Computed values

Task: estimate the DFT-r2SCAN result for the (130) surface plane of Sr2Zn3In5 (space group Ibam, No. 72).
Answer: specific surface energy 0.75 J/m^2

Q: What does DFT-r2SCAN give for beryllium silicon nitride (BeSiN2) (space group Pmc21, No. 26)?
A: The optical dielectric constant calculated with r2SCAN is 4.27.

Task: estimate the r²SCAN+rVV10 result for AgCu4O5 (space group I4/m, No. 87).
Answer: E_form -0.53 eV atom⁻¹

Task: estimate the DFT-r2SCAN result for MgZnAl4O8 (space group Pmma, No. 51).
Answer: calculated density 4.10 g/cm3, energy above the convex hull of competing phases -1 meV per atom and atomization energy per atom 5.95 eV atom⁻¹

Q: What does r²SCAN+rVV10 give for RaNiC2 (space group P4/nmm, No. 129)?
A: The net spin moment is 0.00 μ_B/atom.

Q: What does DFT-r2SCAN give for Zn2Ge2As3P (space group C2, No. 5)?
A: The calculated density is 5.06 g/cm3, the energy above the convex hull of competing phases is 3 meV per atom and the atomization energy per atom is 3.08 eV atom⁻¹.

Task: estimate the the study of doping limits (r²SCAN, against HSE06's band edges) result for In3GaN4 (space group I-42m, No. 121).
Answer: Fermi-level limit for hole doping, measured upward from the top of the valence band 0.15 eV and n-type doping limit (E_CBM − EF) -2.63 eV

Task: estimate the r²SCAN+rVV10 result for MoTe5O18 (space group P21, No. 4).
Answer: E_form -1.20 eV atom⁻¹

Task: estimate the DFT-r2SCAN result for Ce8BiTh3O24 (space group P-3m1).
Answer: calculated density 8.08 g/cm3, energy above the convex hull of competing phases 35 meV per atom and atomization energy per atom 6.92 eV atom⁻¹

Q: What does r²SCAN0 give for Ba7Ca8SnO16 (space group Pmn21, No. 31)?
A: The E_form is -2.83 eV atom⁻¹.

Q: What does revTPSS give for Pt4ZnAl4Si3 (space group R3m, No. 160)?
A: The computed E_gap is 0.00 eV.

Q: What does DFT-r2SCAN give for Nd3Cu4Ge4 (space group Immm, No. 71)?
A: The compression modulus is 98 GPa.